First-principles data

Task: estimate the r²SCAN + T-matrix and Boltzmann transport result for interstitial Ni in wurtzite AlN (P63mc) (charge +1, 1 unpaired electron, no free-carrier scattering, 1e20 defects/cm³, averaged over directions) (remark: this method missed its lab check on dopants that give free carriers; the defect's scattering is probably a little low; leaves out scattering by the defect's spin or reorientation).
Answer: loss of lattice thermal conductivity (LTC) at 300 K 67 % and extra thermal resistivity at T = 300 K 5.8 m K/kW